Simulation summary

[TASK] missing O atom with added N near the SiO2/Si(001) interface (model 3), 1.8 Å into the a-SiO2 from interface 1 (remark: one site in one model; includes a wider rearrangement of the stack; the defect moves or rebonds away from this site; its depth differs with its charge; the same calculation in HSE06 missed its lab check): energy of the +1/0 charge transition level above the valence-band maximum of silicon = 0.19 eV, energy of the 0/-1 charge transition level above the valence-band maximum of silicon = 0.62 eV
[TASK] interstitial O near the interface of HfO2/SiO2 on Si(110), 1.6 Å into the amorphous HfO2 from interface 3, the second interface of SiO2 with HfO2, bonded to 2 Hf + 1 O at charge 0, bonded to 3 Hf at charge -2 (remark: one site in one model; one charge is only metastable; its depth differs with its charge; the same calculation in HSE06 missed its lab check): energy of the 0/-1 charge transition level above the valence-band maximum of silicon = -0.61 eV
[HSE06 hybrid DFT] interstitial H near the interface of ZrO2/SiO2 on Si(001), 4.9 Å into the amorphous ZrO2 from interface 2, the first interface of SiO2 with ZrO2, bonded to 1 O at charge +1, bonded to 3 Zr at charge -1 (remark: one site in one model; this method missed its lab check): energy of the +1/-1 charge transition level above the valence-band maximum of silicon = 0.29 eV, thermodynamic transition level (+1/-1), energy below the conduction band minimum of Si = 0.83 eV, E_t − E_v (+1/-1), a-SiO2 = 3.80 eV, conduction band minimum of amorphous SiO2 minus the (+1/-1) charge transition level = 3.68 eV, E_t − E_v (+1/-1), a-ZrO2 = 3.50 eV, conduction band minimum of amorphous ZrO2 minus the (+1/-1) charge transition level = 1.56 eV
[TASK] an N vacancy near the interface of Si3N4 on Si(111), 1.2 Å into the amorphous Si3N4 from interface 1, at a site bonded to 3 Si (remark: one site in one model; one charge is only metastable; the same calculation in HSE06 missed its lab check): energy of the 0/-1 charge transition level above the valence-band maximum of silicon = -0.22 eV